DFT results

a 4H-SiC crystal grown at 2000 °C (anion share 1) with Al incorporated at 10^19 cm⁻³ was studied in r2SCAN, where its log10 of the holes per cm³ equals 18.25, its log10 of the compensating charge per cm³ equals 13.21, its log10 of the solubility per cm³ equals 20.47 and its supersaturation equals -1.26 eV.